DFT results

With r2SCAN+rVV10, we obtain for the band of the Si-O stretch of OH bonded to Si (mixed with the bend of OH bonded to Si; motion of the slab's own bonds; the lower in wavenumber of 2 such; 2 modes per cell) at the reacting site after the step O-H* + MoOCl4 → O-MoOCl3* + HCl on α-cristobalite SiO2(101) with 4.9 single silanols per nm² (1.6 nm² cell) (remark: the product may have lower forms; less sure, as it couples to atoms that were held) a share of the named motion in the band of 47 %.
Calculations on the band of the bend of NH bonded to two Si (mixed with the torsion of NH2 bonded to Si; the 3rd highest in wavenumber of 3 such; one mode per cell) at the reacting site before the step N-HfCl3* + NH3 → N-HfCl2(NH2)* + HCl (earlier: HfCl4 binds at N-H and loses Cl as HCl) on NH2/NH-terminated β-Si3N4(0001) (6.0 NH2 nm⁻², 6.0 NH nm⁻²) (simulation cell of 1.5 nm²) with r2SCAN+rVV10 yield a share of the named motion in the band of 54 %.